Calculated properties

crystal  symmetry  theory  atomic volume [Å^3/atom]
NiMnUO6  P312  r2SCAN+U  10.9
Ba2AuTaO6  I4/mmm  r2SCAN  14.8